B2H6/α-Al2O3(0001) adsorption system, bare surface, molecular adsorption, coverage 0.73 nm⁻² / r²SCAN+rVV10 / net charge of the adsorbed species by Bader partitioning -0.03 e / vacuum level shift ΔE_vac due to adsorption -0.25 eV
N2O adsorbed on hydroxylated wurtzite ZnO(10-10), with 3.0 terminal OH, 3.0 bridging OH and 3.0 H2O per nm², coverage 0.75 per nm², intact / r²SCAN+rVV10 / net charge of the adsorbed species by Bader partitioning -0.02 e / vacuum level shift ΔE_vac due to adsorption -0.02 eV
SiIOCH(CH2N(CH3)2)(CH3) adsorbed on Ni/Si-terminated NiSi(111) / rev-vdW-DF2 / net charge of the adsorbed species by Bader analysis -0.17 e / adsorption-induced work function change at a coverage of one adsorbate per 1.16 nm² -1.07 eV / top harmonic vibrational frequency of the adsorbed species 3058 1/cm
Mo(cyclo[CCHCHCHCHCH])(C6H6) adsorbed on Mo(321) / rev-vdW-DF2 / net charge of the adsorbed species by Bader analysis -1.72 e / adsorption-induced work function change at a coverage of one adsorbate per 1.67 nm² -0.60 eV / top harmonic vibrational frequency of the adsorbed species 3105 1/cm
adsorbed CH3N(C)CH2CH2N(C)CH3 on Al/Co-terminated CoAl(110) / rev-vdW-DF2 / net charge of the adsorbed species by Bader analysis -1.13 e / adsorption-induced work function change at a coverage of one adsorbate per 0.91 nm² -1.66 eV / top harmonic vibrational frequency of the adsorbed species 3035 1/cm
H(ads) as an atomic adsorbate on Al-terminated Al3Ti(110) / rev-vdW-DF2 / net charge of the adsorbed species by Bader analysis -0.88 e / adsorption-induced work function change at a coverage of one adsorbate per 1.4 nm² -0.03 eV / top harmonic vibrational frequency of the adsorbed species 1179 1/cm
CF(ads) on a-SiO2, OH site density 4.1 /nm², molecular adsorption, coverage 0.69 nm⁻² / r²SCAN+rVV10 (remark: one small patch, and a learned potential made the glass; the surface is metastable, as it has a lower form; at best metastable, as a reacted form is lower in r2SCAN+rVV10) / net charge of the adsorbed species by Bader partitioning -0.06 e / vacuum level shift ΔE_vac due to adsorption 0.07 eV / absolute value of the Hirshfeld magnetic moment on the adsorbate 0.89 Bohr magnetons
NH3 on 1 ML OH-capped 4H-SiC(0001) (one OH atop each top Si), molecular adsorption, coverage 1.02 nm⁻² / r²SCAN+rVV10 (remark: an idealized termination) / net charge of the adsorbed species by Bader partitioning 0.07 e / vacuum level shift ΔE_vac due to adsorption -0.59 eV
CHC(C)OH adsorbed on Ir(211) / rev-vdW-DF2 / net charge of the adsorbed species by Bader analysis -0.42 e / adsorption-induced work function change at a coverage of one adsorbate per 1.09 nm² -0.32 eV / top harmonic vibrational frequency of the adsorbed species 3406 1/cm
AlMe2(OiPr) adsorbed on bare bixbyite In2O3(111), molecular adsorption, coverage 0.56 nm⁻² / r²SCAN+rVV10 (remark: at best metastable, as a reacted form is lower in r2SCAN+rVV10) / net charge of the adsorbed species by Bader partitioning 0.09 e / vacuum level shift ΔE_vac due to adsorption 0.08 eV
CF3COOH adsorbed on bare W(110), coverage 0.88 per nm², intact / r²SCAN+rVV10 / net charge of the adsorbed species by Bader partitioning -1.18 e / work function shift upon adsorption -0.08 eV
CH3CH adsorbed on Ni-terminated δ-Ni2Si(100) (axes b < a < c) / rev-vdW-DF2 / net charge of the adsorbed species by Bader analysis -0.75 e / adsorption-induced work function change at a coverage of one adsorbate per 1.05 nm² -0.22 eV / top harmonic vibrational frequency of the adsorbed species 2984 1/cm
RhCl(CO)2 adsorbed on Rh(111) precovered with 6.0 O per nm², 1.01 nm² cell / rev-vdW-DF2 / net charge of the adsorbed species by Bader analysis 0.21 e / adsorbate-induced work function change -0.48 eV / top harmonic vibrational frequency of the adsorbed species 2069 1/cm
AlMe3 adsorbed on GaN(0001), with three Cl for every four top Ga atoms, coverage 0.95 per nm², intact / r²SCAN+rVV10 (remark: the slab has an unscreened polarization field; at best metastable, as a reacted form is lower in r2SCAN+rVV10; a bond of the surface opens) / net charge of the adsorbed species by Bader partitioning 0.38 e / vacuum level shift ΔE_vac due to adsorption -0.25 eV
NH2 adsorbed on amorphous Si2N2O with 1.7 NH2, 3.4 OH and 3.4 NH per nm², molecular adsorption, coverage 0.85 nm⁻² / r²SCAN+rVV10 (remark: one small patch, and a learned potential made the glass; the surface is metastable, as it has a lower form; a bond of the surface opens) / net charge of the adsorbed species by Bader partitioning -0.80 e / vacuum level shift ΔE_vac due to adsorption 0.03 eV / absolute value of the Hirshfeld magnetic moment on the adsorbate 0.00 Bohr magnetons
atomic N adsorbed on bare Si0.5Ge0.5(100), with buckled dimers (p(2×2)), coverage of 0.82 nm⁻² / r²SCAN+rVV10 (remark: the gap nearly closes, so it's sensitive to the cell and method; one random arrangement of the alloy; a bond of the surface opens) / net charge of the adsorbed species by Bader partitioning -2.43 e / vacuum level shift ΔE_vac due to adsorption 0.01 eV / absolute value of the Hirshfeld magnetic moment on the adsorbate 0.05 Bohr magnetons
CoCp2 adsorbed on bare amorphous InGaZnO4, molecular adsorption, coverage 0.86 nm⁻² / r²SCAN+rVV10 (remark: the gap nearly closes, so it's sensitive to the cell and method; one small patch, and a learned potential made the glass) / net charge of the adsorbed species by Bader partitioning 0.24 e / vacuum level shift ΔE_vac due to adsorption -1.59 eV / absolute value of the Hirshfeld magnetic moment on the adsorbate 0.85 Bohr magnetons
CO2 adsorbed at the bare (10-10) facet of AlN, molecular adsorption, coverage 1.08 nm⁻² / r²SCAN+rVV10 / net charge of the adsorbed species by Bader partitioning -0.66 e / vacuum level shift ΔE_vac due to adsorption 0.58 eV
CF2/hexagonal La2O3(0001) (clean), molecular adsorption, coverage 0.83 nm⁻² / r²SCAN+rVV10 (remark: at best metastable, as a reacted form is lower in r2SCAN+rVV10) / net charge of the adsorbed species by Bader partitioning -0.20 e / vacuum level shift ΔE_vac due to adsorption 0.74 eV
benzotriazole adsorbed on bare α-MoO3(010), molecular adsorption, coverage 0.77 nm⁻² / r²SCAN+rVV10 (remark: the gap nearly closes, so it's sensitive to the cell and method) / net charge of the adsorbed species by Bader partitioning 0.07 e / vacuum level shift ΔE_vac due to adsorption 0.03 eV
PH/Pt(111) / rev-vdW-DF2 / net charge of the adsorbed species by Bader analysis 0.50 e / adsorption-induced work function change at a coverage of one adsorbate per 1.29 nm² -0.37 eV / top harmonic vibrational frequency of the adsorbed species 2283 1/cm
adsorbed CH2CH on Al/Sc-terminated Al3Sc(111) / rev-vdW-DF2 / net charge of the adsorbed species by Bader analysis -1.97 e / adsorption-induced work function change at a coverage of one adsorbate per 1.16 nm² -0.23 eV / top harmonic vibrational frequency of the adsorbed species 2957 1/cm
NH adsorbed on hydroxylated anatase TiO2(001) with 4.7 × 10¹⁴ terminal OH per cm², molecular adsorption, coverage 0.78 nm⁻² / r²SCAN+rVV10 (remark: the real surface's reconstruction is left out; at best metastable, as a reacted form is lower in r2SCAN+rVV10) / net charge of the adsorbed species by Bader partitioning -0.24 e / vacuum level shift ΔE_vac due to adsorption -0.15 eV / absolute value of the Hirshfeld magnetic moment on the adsorbate 0.00 Bohr magnetons
Hf(NH) adsorbed on Hf/N-terminated HfN(100) / rev-vdW-DF2 (remark: the program warned about an electronic state) / net charge of the adsorbed species by Bader analysis -0.24 e / adsorption-induced work function change at a coverage of one adsorbate per 1.03 nm² 0.09 eV / top harmonic vibrational frequency of the adsorbed species 3416 1/cm
NH3 adsorbed on Si(111) with monolayer OH termination of the top Si atoms, molecular adsorption, coverage 0.87 nm⁻² / r²SCAN+rVV10 (remark: an idealized termination) / net charge of the adsorbed species by Bader partitioning 0.08 e / vacuum level shift ΔE_vac due to adsorption -0.27 eV
C2H5/Ru(10-11) / rev-vdW-DF2 / net charge of the adsorbed species by Bader analysis -0.27 e / adsorption-induced work function change at a coverage of one adsorbate per 0.93 nm² -0.54 eV / top harmonic vibrational frequency of the adsorbed species 3020 1/cm
Al(N(CH3)2)(iPr-amd) adsorbed on Al-terminated θ-CuAl2(001), iPr-amd: N,N'-diisopropylacetamidinate / rev-vdW-DF2 / net charge of the adsorbed species by Bader analysis -0.18 e / adsorption-induced work function change at a coverage of one adsorbate per 1.83 nm² -0.92 eV / top harmonic vibrational frequency of the adsorbed species 3076 1/cm
NH adsorbed at the bare (100) facet of TiN, molecular adsorption, coverage 0.86 nm⁻² / r²SCAN+rVV10 (remark: the program warned about an electronic state; a bond of the surface opens) / net charge of the adsorbed species by Bader partitioning -0.89 e / work function shift upon adsorption 0.42 eV / absolute value of the Hirshfeld magnetic moment on the adsorbate 0.00 Bohr magnetons
θ-TaN(0001) with a full layer of NH in the next N sites and adsorbed HBr, molecular adsorption, coverage 1.12 nm⁻² / r²SCAN+rVV10 (remark: an idealized termination; at best metastable, as a reacted form is lower in r2SCAN+rVV10) / net charge of the adsorbed species by Bader partitioning -0.06 e / work function shift upon adsorption 0.69 eV
NH3 on H-terminated Ge(111), all top-layer Ge dangling bonds capped by H, molecular adsorption, coverage 0.80 nm⁻² / r²SCAN+rVV10 / net charge of the adsorbed species by Bader partitioning 0.00 e / vacuum level shift ΔE_vac due to adsorption -0.39 eV
HfCp(NMe2)3 adsorbed on hydroxylated bixbyite Y2O3(111), with 3.1 bridging OH per nm², molecular adsorption, coverage 0.52 nm⁻² / r²SCAN+rVV10 (remark: a bond of the surface opens) / net charge of the adsorbed species by Bader partitioning -0.17 e / vacuum level shift ΔE_vac due to adsorption 0.35 eV
adsorbed F atom on the bare (100) surface of TaC, coverage of 0.78 nm⁻² / r²SCAN+rVV10 / net charge of the adsorbed species by Bader partitioning -0.70 e / work function shift upon adsorption 0.34 eV / absolute value of the Hirshfeld magnetic moment on the adsorbate 0.00 Bohr magnetons